DFT results

Task: estimate the DFT-r2SCAN result for Pb2ScNbO6 (P21/c).
Answer: electric field gradient Vzz at Nb -1.81 ×10²¹ V/m², EFG asymmetry parameter η at the Nb site 0.67, Nb quadrupolar coupling constant CQ (absolute value) 14.0 MHz and highest pure quadrupole resonance frequency of niobium 2.25 MHz